BaSb4 (No. 14)
functional: GGA-PBEsol
remark: without LO-TO splitting
highest zone-center phonon: 176 cm⁻¹

Pd5AuSn3 (No. 193)
functional: HSE06
remark: without LO-TO splitting
highest zone-center phonon: 214 cm⁻¹

Ga2PAs (Cm), +2% biaxial strain in the (010) plane
functional: r²SCAN
remark: without LO-TO splitting
highest zone-center phonon: 351 cm⁻¹

HgZnSSe (No. 160)
functional: PET-MAD-S 1.6+D3(BJ) (machine-learned potential)
remark: without LO-TO splitting
highest zone-center phonon: 275 cm⁻¹